Computed values

* ordered Rb2S0.5Se0.5 in R-3m: r²SCAN calculated minimum direct band gap 2.394 eV